near-interface Si dangling bond with three C neighbours at nitrided SiO2 on the (0001) and (000-1) faces of 4H-SiC, 0.7 Å into the 4H-SiC from interface 1, the Si face, (0001), of 4H-SiC against nitrided SiO2, total charge 0, reaction: Si-H + H2O → Si-OH + H2
functional: RPBE
remark: one path at one site in one model; not checked against measurements
energy barrier from the initial state to the transition state: 1.30 eV
barrier height for the reverse reaction: 2.68 eV
ΔE_rxn: -1.39 eV